DFT results

* BiBaO$_2$Cl [I4mm, no. 107]: DFT (r2SCAN) (remark: without LO-TO splitting) highest Γ-point phonon frequency 431 cm^-1
* Al$_2$CaTe$_4$ [I422, no. 97]: BEEF-vdW harmonic mean of the directional hole effective masses 0.535 m0, G$_{Hill}$ 10.33 GPa, Young's modulus E in the Hill approximation 27.30 GPa, C11 28.66 GPa, C12 25.82 GPa
* CdThNAs [R$\bar{3}$m, no. 166], +1.5% uniaxial strain along [11-20], other dimensions held: hybrid DFT (HSE06) lowest ω$_{opt}$(Γ) (< 0 if imaginary) 62.45 cm^-1
* AlCuRu$_2$ [P4/mmm, no. 123]: r2SCAN-L near-Fermi-level density of states (DOS, window half-width ≈ 0.2 eV) 0.847 states/eV per atom, mean carrier speed at the Fermi energy 3.670 10⁵ m/s
* aluminium telluride [Cc, no. 9], at 1.5 GPa: hybrid DFT (HSE06) calculated minimum direct energy gap 2.196 eV [experiment: Al2Te3 (hexagonal, P63mc) at ambient pressure: band gap 2.2 eV]
* Ga$_2$NiZr$_6$ [P$\bar{6}$2m, no. 189], at 2 GPa: hybrid DFT (HSE06) (remark: without LO-TO splitting) highest Γ-point phonon frequency 228 cm^-1
* Ag2Au2TeSe [Cmm2]: r2SCAN+rVV10 calculated band gap 0.3 eV
* Sn$_6$SiS$_8$ [F$\bar{4}$3m, no. 216]: hybrid DFT (HSE06) calculated band gap 2.5 eV
* Ba3Sr3S2Se4 [Cm]: DFT (PBEsol) polycrystalline longitudinal elastic wave velocity v$_l$ 4.129 km/s, S-wave velocity of the polycrystalline material 2.380 km/s, θ$_D$ from the mean sound velocity 249.6 K
* LiAgAl2Te3Se [Cm]: DFT (r2SCAN) atomic volume 28 Å3/atom
* TiSi$_4$C$_5$ [I$\bar{4}$, no. 82], +1.2% biaxial strain in the (001) plane: hybrid DFT (HSE06) calculated band gap 2.8 eV
* Th$_2$NAsO [P3m1, no. 156], +1.5% biaxial strain in the (0001) plane, other dimensions held: r2SCAN+D3(BJ)-ATM (remark: without LO-TO splitting) highest Γ-point phonon frequency 489 cm^-1